| formula | symmetry | theory | remark | ω_max(Γ) [cm-1] |
|---|---|---|---|---|
| trigonal S6 Se4 Sn4 Ta1 | P3m1 | rVV10 | without LO-TO splitting | 328 |
| Ti2SiCrC4 | P3m1 | MACE-MPA-0 (machine-learned potential) | without LO-TO splitting | 691 |